First-principles data

We ran r²SCAN on r²SCAN+rVV10 geometries on a free-standing (001) film of 6 cation layers cut from monoclinic (P21/c) ZrO2 (2×1 cell, bare, doped with 1 Mg for Zr and 1 O vacancy per 54 Å² cell, dopants in the second cation layer) (remark: the same calculation in r2SCAN+rVV10 missed its lab check; the doped film is only metastable with the dopants in the middle) and found that its segregation energy from the film center, negative if favorable is -0.544 eV per Mg. When the 6-cation-layer free-standing (10-10) slab of hexagonal wurtzite ZnO (P63mc) (2×1 cell, bare, 1 Mg_Zn per 34 Å² cell, dopants in the second cation layer) is calculated with r²SCAN+rVV10 (remark: this method missed its lab check), the segregation energy from the film center, negative if favorable is 0.005 eV per Mg. We ran r²SCAN on r²SCAN+rVV10 geometries on a free-standing (0001) film of 7 cation layers cut from α (corundum, R-3c) Al2O3 (indexed on a 4.8 × 4.8 × 13.0 Å cell, 2×2 cell, bare, doped with 2 Mg for Al and 1 O vacancy per 78 Å² cell, dopants in the outermost cation layer) (remark: the same calculation in r2SCAN+rVV10 missed its lab check) and found that its segregation energy from the film center, negative if favorable is -0.498 eV per Mg.